Calculated properties

Te substituting for In in corundum-type In2O3 (R-3c) (1 in 16) was studied in HSE06, where its calculated largest E$_{g}$ near the Fermi energy equals 1.628 eV and its calculated energy separation between the highest filled and lowest empty states equals 0.000 eV. In experiments on undoped In2O3 (corundum type, R-3c), the band gap is 3.0 eV (approximate). CrB-type VB was studied in HSE06, where its calculated band gap equals 0.00 eV. Experimentally, it has a band gap of 0 eV (metallic, no gap). Within PBEsol, a lead atom occupying an indium lattice site (Pb$_{\mathrm{In}}$) (site 3 of 3) in AlInP$_{2}$ (Pm) (1-in-6 replacement) is found to have a substitution energy of 1.49 eV. A sheet of ScI3 (R-3) (3 layers) was studied in HISS, where its calculated band gap equals 3.70 eV. A gallium atom occupying an indium lattice site (Ga$_{\mathrm{In}}$) (4-fold site) in InBr$_{2}$ (Pnna) (1-in-16 replacement) was studied in r²SCAN+SOC (remark: doubtful: it includes the strain energy of another functional's geometry), where its substitution energy equals -0.02 eV. Within PET-MAD-S 1.6+D3(BJ) (machine-learned potential), PbCdP$_{2}$ (I$\bar{4}$2d) is found to have an average volume per atom of 26.6 Å³/atom. Within HISS+SOC, the (100) face of RuGeSi (P4/nmm) (thickness t = 10.2 Å) (remark: doubtful: it includes the strain energy of another functional's geometry) is found to have a surface energy γ of 1.47 J m⁻². Ir$_{2}$SrB$_{2}$ (Fddd) was studied in r2SCAN, where its electronic density of states near the Fermi level (within about 0.4 eV) equals 0.173 states/eV per atom. A gold atom occupying a copper lattice site (Au$_{\mathrm{Cu}}$) (4-fold site) in Cu$_{3}$PdLa$_{2}$As$_{4}$ (C222) (1-in-9 replacement) was studied in r2SCAN (remark: doubtful: the k-mesh, or the interpolation on it, may be too coarse), where its lattice parameter along the a axis equals 6.180 Å and its lattice parameter b equals 6.226 Å. Within PBEsol, a neutral strontium-site vacancy (V$_{\mathrm{Sr}}$) (7-fold site) in Sn$_{3}$AuSr$_{3}$ (P$\bar{1}$) (28 atoms per supercell, pure elements as reference) is found to have a formation energy of 2.64 eV. The (100) face of SnPtTe (Pca2$_{1}$) (thickness t = 6.5 Å) was studied in HSE06 (remark: doubtful), where its CBM depth below vacuum equals 4.26 eV. The (001) face of Al$_{3}$Y$_{2}$Si$_{2}$ (C2/m) (thickness t = 6.4 Å) was studied in r²SCAN+SOC, where its surface energy γ equals 1.22 J m⁻².